First-principles data

When a 3-atom Al cluster on β-Si3N4(10-10) with 4.5 NH2 and 4.5 NH per nm² (lowest-lying isomer found, unreacted with the support) is calculated with rev-vdW-DF2 (remark: the same calculation in r2SCAN+rVV10 missed its lab check; may include a change of the surface itself; an atom lies within the surface; the flat form isn't level), the energy to detach one atom as an isolated adatom is 1.69 eV.

We ran r2SCAN meta-GGA on a Si dangling bond (backed by three O) with added H near the interface of SiO2 on Si0.75Ge0.25(001) strained to Si (3.6 Å into the a-SiO2 from interface 2) (remark: one site in one model; a lower structure may be missing; the same calculation in HSE06 missed its lab check) and found that its binding energy (positive if bound) relative to a free H atom (charge 0 before and after) is 4.21 eV, its binding energy (positive if bound) relative to a free H atom (Fermi level at the VBM of Si0.75Ge0.25) is 4.21 eV, its binding energy (positive if bound) relative to a free H atom (Fermi level at mid-gap of Si0.75Ge0.25) is 4.21 eV and its binding energy (positive if bound) relative to a free H atom (Fermi level at the CBM of Si0.75Ge0.25) is 4.21 eV.